According to MACE-MPA-0 (machine-learned potential), tetragonal scandium ruthenium cobalt phosphide ScRuCoP2 (No. 119) has a C44 of 49.82 GPa, a polycrystalline Poisson's ratio ν (Hill average) of 0.325, a polycrystalline longitudinal sound velocity of 6.276 km s⁻¹, an aggregate shear-wave velocity VS of 3.197 km s⁻¹ and a Debye temperature from elastic wave velocities of 445.8 K.
At the PET-OMat-S (machine-learned potential) level, tetragonal Ta-Pd compound Ta8Pd (No. 139) shows a C44 of 62.66 GPa, a polycrystalline Poisson's ratio ν (Hill average) of 0.373, a polycrystalline longitudinal sound velocity of 4.053 km s⁻¹, an aggregate shear-wave velocity VS of 1.823 km s⁻¹ and a Debye temperature from elastic wave velocities of 234.0 K.